crystal; symmetry; method; remark; result
GaMo4Se8; F-43m, No. 216; DFT-r2SCAN; the magnetic order is undecided; "maximum on-site magnetic moment 0.20 μ_B; saturation magnetic polarisation J_s 0.04 T; energy of the lowest non-ferromagnetic order relative to the ferromagnetic state 1 meV per magnetic atom"
thortveitite-type Ni2As2O7; -; DFT-r2SCAN; -; "maximum on-site magnetic moment 1.68 μ_B; saturation magnetic polarisation J_s 0.00 T; energy of the lowest non-ferromagnetic order relative to the ferromagnetic state -23 meV per magnetic atom"
Ti5Cu3; P4/mmm, No. 123; DFT-r2SCAN; the magnetic order is undecided; "maximum on-site magnetic moment 0.81 μ_B; saturation magnetic polarisation J_s 0.00 T; modulus of the electron spin polarization P(E_F) 0.00 %; energy of the lowest non-ferromagnetic order relative to the ferromagnetic state -1 meV per magnetic atom"
Cs8Hg7RhH8F48; Cm; DFT-r2SCAN; the magnetic order is undecided; "maximum on-site magnetic moment 0.84 μ_B; saturation magnetic polarisation J_s 0.02 T; modulus of the electron spin polarization P(E_F) 14 %; energy of the lowest non-ferromagnetic order relative to the ferromagnetic state 0.0 meV per magnetic atom"
Zr15NbO32; P1, No. 1; DFT-r2SCAN; the magnetic order is undecided; "maximum on-site magnetic moment 0.44 μ_B; saturation magnetic polarisation J_s 0.02 T; energy of the lowest non-ferromagnetic order relative to the ferromagnetic state 0.0 meV per magnetic atom"
K3IrO4; P2/c, No. 13; DFT-r2SCAN; -; "maximum on-site magnetic moment 0.77 μ_B; saturation magnetic polarisation J_s 0.00 T; energy of the lowest non-ferromagnetic order relative to the ferromagnetic state -4 meV per magnetic atom"
AgW23N48; C2, No. 5; DFT-r2SCAN; -; "maximum on-site magnetic moment 0.54 μ_B; saturation magnetic polarisation J_s 0.04 T"
Li2Cr3SbO8; P63mc; r²SCAN+U; -; "maximum on-site magnetic moment 2.40 μ_B; saturation magnetic polarisation J_s 0.00 T; energy of the lowest non-ferromagnetic order relative to the ferromagnetic state -22 meV per magnetic atom"
ReIrGa2; Fm-3m, No. 225; DFT-r2SCAN; the magnetic order is undecided; "maximum on-site magnetic moment 0.12 μ_B; saturation magnetic polarisation J_s 0.05 T; modulus of the electron spin polarization P(E_F) 5 %; energy of the lowest non-ferromagnetic order relative to the ferromagnetic state 0.0 meV per magnetic atom"
NaYNiWO6; P21, No. 4; DFT-r2SCAN; -; "maximum on-site magnetic moment 1.64 μ_B; saturation magnetic polarisation J_s 0.00 T; energy of the lowest non-ferromagnetic order relative to the ferromagnetic state -9 meV per magnetic atom"
Ba4Mo3O10; I4/mmm, No. 139; DFT-HSE06; the magnetic order is undecided; "maximum on-site magnetic moment 0.96 μ_B; saturation magnetic polarisation J_s 0.00 T; energy of the lowest non-ferromagnetic order relative to the ferromagnetic state -243 meV per magnetic atom"
Ta4Fe3; P6/mmm, No. 191; r²SCAN+rVV10; -; "maximum on-site magnetic moment 2.05 μ_B; saturation magnetic polarisation J_s 0.53 T; modulus of the electron spin polarization P(E_F) 24 %; energy of the lowest non-ferromagnetic order relative to the ferromagnetic state 13 meV per magnetic atom"
Hf4Co2In3Ga2; P2/m, No. 10; DFT-r2SCAN; -; "maximum on-site magnetic moment 0.88 μ_B; saturation magnetic polarisation J_s 0.00 T; modulus of the electron spin polarization P(E_F) 0.00 %; energy of the lowest non-ferromagnetic order relative to the ferromagnetic state -20 meV per magnetic atom"
LiMnVO4; Cmcm, No. 63; DFT-HSE06; -; "maximum on-site magnetic moment 4.23 μ_B; saturation magnetic polarisation J_s 0.00 T; energy of the lowest non-ferromagnetic order relative to the ferromagnetic state -16 meV per magnetic atom"
CoSbTe; P2/m, No. 10; r²SCAN+rVV10; -; "maximum on-site magnetic moment 0.53 μ_B; saturation magnetic polarisation J_s 0.04 T; modulus of the electron spin polarization P(E_F) 48 %; energy of the lowest non-ferromagnetic order relative to the ferromagnetic state 9 meV per magnetic atom"
Ba3Fe10SnO20; C2/m; r²SCAN+U; -; "maximum on-site magnetic moment 3.97 μ_B; saturation magnetic polarisation J_s 0.00 T; energy of the lowest non-ferromagnetic order relative to the ferromagnetic state -266 meV per magnetic atom"